DFT results

At the rev-vdW-DF2//r2SCAN+rVV10 level, the reaction O-H* + SiH2(NHtBu)2 → O-SiH(NHtBu)2* + H2 (first ligand exchange) on a-SiO₂ at a surface coverage of 4.1 OH/nm² (1.45 nm² supercell) (remark: not checked against measurements; one patch of a glass that a learned potential made) shows an energy of adsorption of the unreacted species (exothermic taken as negative) of -1.29 eV, an E_rxn (non-interacting reactants to non-interacting products) of -1.89 eV, a reaction energy at the best site found, after byproduct desorption and relative to the separated reactants of -2.07 eV, an energy of the adsorbed products relative to the separated reactants, prior to desorption of -1.96 eV and a volatile by-product desorption energy of 0.07 eV.